With DFT-LDA, we obtain for ordered In0.5Ga0.5As0.5Sb0.5(11-20) surface (space group No. 160) (t_film = 6.4 Å) a surface energy of 0.5 J m⁻².